We ran r2SCAN+rVV10 on the reaction BuNH2 → C4H10N* + H* (by C-H scission, on the surface's metal atoms; BuNH2 = butylamine) on clean TiN(100) surface (cell footprint 1.16 nm²) and found that its C–H separation at the saddle point for the bond that breaks is 1.68 Å, its lower bound on the magnitude of the imaginary vibrational frequency at the transition state is 911 cm^-1 and its ZPE contribution to the energy of the transition state measured from the separated reactants is -0.13 eV.
When the reaction PhCOOH → C7H5O2* + H* (by C-H scission; PhCOOH = benzoic acid) on clean Cu(111) surface (cell footprint 0.88 nm²) is calculated with r2SCAN+rVV10, the C–H separation at the saddle point for the bond that breaks is 1.70 Å and the lower bound on the magnitude of the imaginary vibrational frequency at the transition state is 1020 cm^-1.
We ran r2SCAN+rVV10 on the reaction SiMe2(nBu)(NMe2) → C8H20NSi* + H* (by C-H scission; SiMe2(nBu)(NMe2) = butyl(dimethylamino)dimethylsilane) on bare W(110) (1.13 nm² cell) (remark: crowded by its periodic images) and found that its C–H separation at the saddle point for the bond that breaks is 1.39 Å, its lower bound on the magnitude of the imaginary vibrational frequency at the transition state is 951 cm^-1 and its ZPE contribution to the energy of the transition state measured from the separated reactants is -0.16 eV.
When the reaction aniline → C6H6N* + H* (by C-H scission) on bare Ta(110) (1.23 nm² cell) is calculated with r2SCAN+rVV10, the C–H separation at the saddle point for the bond that breaks is 1.48 Å, the lower bound on the magnitude of the imaginary vibrational frequency at the transition state is 1163 cm^-1 and the ZPE contribution to the energy of the transition state measured from the separated reactants is -0.24 eV.
We ran r2SCAN+rVV10 on the reaction aniline → C6H6N* + H* (by C-H scission) on bare NiAl(110) (0.92 nm² cell) and found that its C–H separation at the saddle point for the bond that breaks is 1.50 Å and its lower bound on the magnitude of the imaginary vibrational frequency at the transition state is 910 cm^-1.
We ran r2SCAN+rVV10 on the reaction C6H13* → C6H12 + H* at a full inhibitor layer of hexanethiol (bound by HexSH → C6H13* + S* + ½ H2; 2.6 per nm²) on clean Mo(110) surface (cell footprint 1.54 nm²) and found that its C–H separation at the saddle point for the bond that breaks is 1.61 Å, its smallest of the 4 scissile carbon–molybdenum bond distances at the transition state is 2.27 Å, its longest carbon–molybdenum distance in the transition state among the 4 such bonds broken in the reaction is 2.67 Å, its lower bound on the magnitude of the imaginary vibrational frequency at the transition state is 862 cm^-1 and its ZPE correction to Ea is -0.14 eV.
When the reaction BuSH → C4H9S* + H* (by C-H scission; BuSH = butanethiol) on bare Ru(10-10) (0.92 nm² cell) is calculated with r2SCAN+rVV10 (remark: its electronic state is in doubt; r2SCAN+rVV10's magnetism here may be an artefact), the C–H separation at the saddle point for the bond that breaks is 1.53 Å and the lower bound on the magnitude of the imaginary vibrational frequency at the transition state is 957 cm^-1.
When the reaction C2H5* + H* → C2H6(g) (recombinative desorption) at two bonded surface atoms (Al-C2H5 and N-H) on otherwise clean AlN(10-10) (1.23 nm² cell) is calculated with r2SCAN+rVV10, the transition-state interatomic distance of the C–H bond made in the reaction is 1.39 Å, the R(Al-C) in the transition-state geometry, bond broken is 2.14 Å, the R(N-H) in the transition-state geometry, bond broken is 1.45 Å and the lower bound on the imaginary vibrational wavenumber of the transition state is 1401 cm^-1.
When the reaction SiH2CH3* → SiH* + CH4(g) (elimination from an adsorbed fragment; the group's CH3 leaves with one of its own H atoms) at two bonded surface atoms (Ge-SiH2CH3 and Ge-H) on H-covered Si(110) surface, apart from the reacting sites (cell cross-section 1.25 nm² parallel to the surface) is calculated with r2SCAN+rVV10, the transition-state interatomic distance of the C–H bond made in the reaction is 1.52 Å, the R(Si-C) in the transition-state geometry, bond broken is 2.28 Å, the R(Si-H) in the transition-state geometry, bond broken is 1.52 Å and the lower bound on the imaginary vibrational wavenumber of the transition state is 1172 cm^-1.
We ran r2SCAN+rVV10 on the reaction C5H5* → C5H4* + H* (ligand's decomposition on a metal; following CpH → C5H5* + H) on Ir(111) clean surface (cell cross-section 1.02 nm² parallel to the surface) and found that its R(C-H) in the transition-state geometry, bond broken is 1.56 Å and its lower bound on the imaginary vibrational wavenumber of the transition state is 946 cm^-1.
We ran r2SCAN+rVV10 on the reaction SiH2CH3* → SiH* + CH4(g) (elimination from an adsorbed fragment; the group's CH3 leaves with one of its own H atoms) at two bonded surface atoms (Ge-SiH2CH3 and Ge-H) on H-covered Ge(110) surface, apart from the reacting sites (cell cross-section 1.36 nm² parallel to the surface) and found that its transition-state interatomic distance of the C–H bond made in the reaction is 1.52 Å, its R(Si-C) in the transition-state geometry, bond broken is 2.28 Å, its R(Si-H) in the transition-state geometry, bond broken is 1.52 Å and its lower bound on the imaginary vibrational wavenumber of the transition state is 1176 cm^-1.
We ran r2SCAN+rVV10 on the reaction butanal → C4H7O* + H* (by C-H scission) on clean Pt(111) surface (cell footprint 1.07 nm²) (remark: its electronic state is in doubt) and found that its C–H separation at the saddle point for the bond that breaks is 1.19 Å, its lower bound on the magnitude of the imaginary vibrational frequency at the transition state is 46 cm^-1 and its ZPE contribution to the energy of the transition state measured from the separated reactants is -0.05 eV.